DFT results

| formula | symmetry | system | functional | remark | result |
|---|---|---|---|---|---|
| Cs2IrOCl5 | Cmcm | Se substituting for O, 1 in 4 | PBEsol | doubtful: two programs disagree under PBEsol | total magnetization of the cell 8 μB |
| V₄O₃F₅ | Imm2, no. 44 | Zr replacing vanadium (Zr_V) (next to 3 F and 3 O), 1 in 12 | PBEsol | - | total magnetization of the cell 26 μB; largest atomic spin magnetic moment 2.055 μB |